Simulation summary

According to PBE+U, YTlNi6O8 (Pm-3) has a largest spin moment on one atom of 1.550 μB.
At the DFT (r2SCAN) level, rhombohedral Ba<sub>4</sub>MnO<sub>12</sub>Os<sub>2</sub> (#160) shows a largest spin moment on one atom of 4.050 μB.
At the DFT (PBE) level, orthorhombic CoLi<sub>4</sub>Tl (#69) shows a largest spin moment on one atom of 1.460 μB.
According to r2SCAN+rVV10, Na2CoSnO4 (sodium cobalt tin oxide) (C2/m, #12) has a largest spin moment on one atom of 2.568 μB.
According to DFT (r2SCAN), monoclinic CoLu<sub>2</sub>MnO<sub>6</sub> (#14) has a largest spin moment on one atom of 3.000 μB.
According to DFT (PBE), trigonal MnSSeZn (#156) (+1.6% biaxial strain parallel to (0001)) has a largest spin moment on one atom of 4.266 μB, an energy relative to the unstrained cell of 3.195 meV/atom and a mean in-plane stress, positive in tension of 1.517 GPa.
According to DFT (r2SCAN), tetragonal Ni<sub>6</sub>O<sub>8</sub>Pb (#87) has a largest spin moment on one atom of 0.010 μB.
At the DFT (r2SCAN) level, monoclinic K<sub>2</sub>O<sub>5</sub>Rb<sub>2</sub>V<sub>2</sub> (#14) shows a largest spin moment on one atom of 1.780 μB.